Within B2GP-PLYP-D3(BJ)//ωB97X-D3(BJ), the dissociative attachment process e + SnF(OH)$_{2}$ → F⁻ + Sn(OH)$_{2}$ in the gas phase (remark: not checked against measurements) is found to have a thermochemical reaction threshold ΔE(0 K) of -0.57 eV.